* (101) surface of α-cristobalite SiO2 with 4.9 Q³ silanols/nm², band of the Si-O stretch of O bonded to Hf and Si (mixed with the Hf-O stretch of O bonded to Hf and Si; one mode per cell) at the reacting site after the step O-H* + HfBr4 → O-HfBr3* + HBr, cell area 1.6 nm²: DFT-PBEsol (remark: not checked against measurements; the product may have lower forms; rough, from few k-points) infrared band strength per cell, summed over the two in-plane axes 250 km/mol
* Si(100)-(2×1), with one H on each dimer atom, band of the N-C stretch of CH2 bonded to C and N (mixed with the N-C stretch of CH3 bonded to N; one mode per cell) at the reacting site after the step Si-H* + Hf(NEtMe)4 → Si-NEtMe* + HfH(NEtMe)3, 1.2 nm² cell: DFT-PBEsol (remark: not checked against measurements; the product may have lower forms; rough, from few k-points) infrared band strength per cell, summed over the two in-plane axes 160 km/mol